layered hexagonal (held flat) Al0.75Sc0.25N with Zn on 2.08% of the cation sites and Zr on 2.08% of the cation sites, stress-free, one quasi-random Al34Sc12ZrZnN48 cell / r2SCAN+rVV10 / ECN of Zr: 4.9 / mean bond distance of Zr to its bonded neighbours: 2.092 Å / ECN of N: 4.5 / mean bond distance of N to its bonded neighbours: 2.000 Å
nitrogen-doped polar orthorhombic ZrO₂ (space group Pca2_1), N on 3.12% of anion sites, compensating V_O on 1.56% of O sites, clamped to the polar phase's (001) plane at -2% biaxial strain, in its own lowest orientation, Zr32O61N2 cell / r2SCAN+rVV10 / ECN of Zr: 6.6 / mean bond distance of Zr to its bonded neighbours: 2.144 Å / ECN of O: 3.4 / mean bond distance of O to its bonded neighbours: 2.142 Å / ECN of N: 3.8 / mean bond distance of N to its bonded neighbours: 2.137 Å